Q: What does transition-state theory on optB88-vdW//r²SCAN+rVV10 give for the reaction Mo(PhEt)2 → C16H19Mo* + H* (by C-H scission, on the surface's metal atoms; Mo(PhEt)2 = bis(ethylbenzene)molybdenum) at a full inhibitor layer of aniline (bound by aniline → C6H6N* + ½ H2; 4.5 per nm²) on TiN(100) (clean surface) (supercell area 1.78 nm², p_gas = 10 Pa) (remark: not checked against measurements; a structure isn't fully relaxed; from a constrained structure, not a true saddle; with estimated vibrations)?
A: The Arrhenius activation energy E_a with the adsorbed state as initial state, T = 250 °C is 4.25 eV, the log10(k/s⁻¹) from the adsorbed state at 250 °C is -28.1 and the log10 of the reaction probability at 250 °C is -38.9.

Task: estimate the ωB97M-V//ωB97X-D3(BJ) result for gaseous OsS2 (name: osmium disulfide).
Answer: electronic energy of the S = 2 state relative to the S = 1 state 0.56 eV

Task: estimate the transition-state theory on rev-vdW-DF2//r²SCAN+rVV10 result for the reaction O-HfCl3* + H2 → O-HfHCl2* + HCl (co-reactant's ligand exchange; following O-H* + HfCl4 → O-HfCl3* + HCl; the grafted Hf is bonded to one O and one OH of the surface) on α-cristobalite SiO2(101) surface with a single-silanol density of 4.9 nm⁻² (A = 1.63 nm² per surface cell) (remark: r2SCAN+rVV10 missed its lab check on barriers; the products lie above the transition state).
Answer: log₁₀ of the rate of crossing the barrier from the gas, per free site, in s⁻¹, at p = 1 Torr and T = 100 °C -17.8, log₁₀ of the rate of crossing the barrier from the gas, per free site, in s⁻¹, at p = 1 Torr and T = 200 °C -13.4, log₁₀ of the rate of crossing the barrier from the gas, per free site, in s⁻¹, at p = 1 Torr and T = 300 °C -10.5 and log₁₀ of the rate of crossing the barrier from the gas, per free site, in s⁻¹, at p = 1 Torr and T = 400 °C -8.4

Task: estimate the r²SCAN+rVV10 result for Lu/Ta-codoped Hf0.5Zr0.5O2 in the antipolar Pbca phase, 6.25 cation% Lu and 6.25 cation% Ta (zero external stress, random alloy modelled by one Hf14Zr14Lu2Ta2O64 SQS).
Answer: volume per cation 33.27 Å^3

Task: estimate the one-shot HSE06 on r²SCAN+rVV10 orbitals and geometries result for a freestanding (-101)-oriented monoclinic ZrO2 (P21/c) thin film with a thickness of 12 cation layers (bare surfaces) (remark: not checked against measurements; the k-mesh can miss a band edge).
Answer: IP (average of both sides) 7.34 eV, electron affinity E_vac − E_C (avg. of both sides) 1.92 eV and theoretical band gap (counting any surface states) 5.42 eV

Task: estimate the LAK with a full core hole on r²SCAN geometries result for an O atom (neighbours Ga at 1.92 Å (which has 4 O), In at 2.19 Å (5 O), In at 2.23 Å (5 O), Zn at 2.23 Å (4 O); 3.85 Å from the defect) at an O vacancy (charge 0; the missing O was bonded to 2 Ga and 1 Zn; nearest metals Ga at 2.1 Å, Ga at 2.4 Å, Zn at 2.6 Å, In at 3.6 Å and In at 3.6 Å) in amorphous InGaZnO4 of low density (4.75 g/cm³) (remark: such values missed their lab check; a learned potential made the glass).
Answer: shift in the O K-edge absorption threshold with respect to the same atom without the defect 0.06 eV and O K-edge XAS centroid shift vs. the same atom in the defect-free structure -0.02 eV

Q: What does ωB97M-V//ωB97X-D3(BJ) give for the gas-phase dissociative ionization e⁻ + GeCl2(NMe2)2 → GeCl2(NMe2) + NMe2⁺ + 2 e⁻ (remark: not checked against measurements; a ground state's spin is unsure; the ion is taken intact, though it has a lower isomer)?
A: The 0 K thermochemical threshold energy is 11.82 eV.

Task: estimate the transition-state theory on HSE06-D3(BJ)//r²SCAN+rVV10 result for the reaction Ru(C5H5)(C5H4)* + H2 → RuH(C5H4)* + CpH on Cu2O(100) with 5.6 bridging OH per nm² (a model of copper's native oxide), carrying the product of RuCp2 → C10H9Ru* + H* (by C-H scission, and then H2O leaves to the gas, taking the surface's OH with it) (supercell area 1.43 nm², p_gas = 10 Pa) (remark: not checked against measurements; its electronic state is in doubt; the precursor's own reaction is doubtful).
Answer: log10 of the site-normalized net reaction rate in s⁻¹ at 150 °C, with competing channels neglected -24.9, log10 of the site-normalized net reaction rate in s⁻¹ at 250 °C, with competing channels neglected -18.6, log10 of the site-normalized net reaction rate in s⁻¹ at 350 °C, with competing channels neglected -14.5 and log10 of the site-normalized net reaction rate in s⁻¹ at 450 °C, with competing channels neglected -11.5